DFT results

amorphous SiO₂ with 4.1 OH groups/nm², C atom (in a molecule with no bond to the surface; bonded to 2 O and C) of intact adsorbed EtCOOH, adsorbed at an areal density of 0.69/nm² by HSE06 ΔSCF on r2SCAN+rVV10 geometries (remark: not checked against measurements; one small patch, and a learned potential made the glass; the surface is metastable, as it has a lower form) => core-level C 1s binding-energy shift (relative to C bonded to 2 O and C in gaseous EtCOOH) -0.38 eV